Computed values

formula  space group  system  method  computed direct band gap [eV]
C4H6O2Se2  P-1  on the lattice of C4H6O2S2  HSE06+D3  2.862